Simulation summary

| compound | space group | case | theory | remark | result |
|---|---|---|---|---|---|
| orthorhombic CdP2 | - | Mn substituting for P (MnP) (site 2 of 2), 1 in 16 | DFT (r2SCAN) | - | net spin moment of the cell 4 μB; largest spin moment on one atom 3.719 μB |
| AlBN2 | C222 | under +3% of biaxial strain in the (110) plane ({100} on the underlying cubic axes) | HSE06@PBE | - | theoretical widest gap near the Fermi level 3.663 eV; theoretical gap between filled and empty levels 3.663 eV |
| Sn2NbS6 | C2/m | nanosheet, 2 layers | r2SCAN+rVV10 | - | density of states within about 0.2 eV of the Fermi level 0.215 states/eV per atom |
| NbScSr2O6(010) slab | P2_1/c | 11.4 Å film | HSE03 | - | theoretical band gap 4.23 eV |
| Mg2Hg2ZnCd3S8 | Pm | - | MACE-MPA-0 (machine-learned potential) | - | volume 24.9 Å³/atom |
| BeAg2SnSe4 | I-4 | - | DFT (r2SCAN) | - | electron effective mass 0.12 m_e |
| cinnabar-phase CdTe | - | vanadium substituting for Cd, 1 in 12 | DFT (PBEsol) | - | substitution energy 1.11 eV |
| Ni2V3 | I4/mmm | - | DFT (r2SCAN) | - | volume 12.0 Å³/atom |
| SnPd5 | R32 | - | SevenNet-l3i5 (machine-learned potential) | - | formation energy -0.35 eV/atom |
| NiZr3 | Cmcm | - | EAM (force field) | doubtful: it relaxed to a cell whose proportions differ from the given one's by over 8% | shear modulus (Hill average) 36.97 GPa; Young's modulus (Hill average) 99.92 GPa; Poisson's ratio (Hill average) 0.351; longitudinal speed of sound in a polycrystal 4.746 km/s; transverse speed of sound in a polycrystal 2.272 km/s; elastic Debye temperature 283.7 K |
| Al2Cu2Ni(010) slab | Cm | 7.1 Å film | HISS | doubtful | density of states within about 0.2 eV of the Fermi level 0.231 states/eV per atom |
| GaMg3 | Pmmn | Sn substituting for Ga (SnGa), 1 in 8 | DFT (PBEsol) | - | density of states within about 0.4 eV of the Fermi level 0.423 states/eV per atom |